DFT results

| compound | symmetry | functional | remark | electron effective mass m* [mₑ] |
|---|---|---|---|---|
| YInSc2Ga2N6 | Cm, monoclinic | PBEsol | - | 0.53 |
| Sr2ScSbO6 | C2/m | r²SCAN | - | 0.60 |
| CsK2I3 | P-3m1, trigonal | MGGAC | - | 0.40 |
| PbLaKSeTe2 | Cmcm | PBEsol | doubtful | 1.04 |
| Mg2Zn3HgO6 | C2, monoclinic | LDA | - | 0.20 |
| LaScCu2O2Te2 | P4mm, tetragonal | HSE06 | - | 0.72 |
| KRbLaYTe2S2 | P2/m, monoclinic | HSE06 | doubtful | 0.47 |
| Ba2SrLu4O9 | R3, rhombohedral | r²SCAN | - | 0.46 |
| GaSbSSe3 | P1, triclinic | HSE06 | - | 0.85 |
| In3Al4Sb7 | R3m, rhombohedral | SOGGA11 | - | 0.33 |
| PtN2O2 | R-3m, rhombohedral | LDA | doubtful: it relaxed to a cell whose proportions differ from the given one's by over 8% | 3.56 |
| Rb4HI3 | Pm-3m, cubic | mTASK | - | 0.60 |
| K3GaP2O8 | C2/m, monoclinic | LDA | - | 0.54 |
| RbK2Nb3O9 | P3m1 | v2-sregTM | - | 0.87 |
| HfPtS2Se2 | C2/m | TM | doubtful: the gap is so narrow that the bands may be inverted | 0.28 |
| MgCd5Se2Te4 | P3m1, trigonal | PBEsol | - | 0.07 |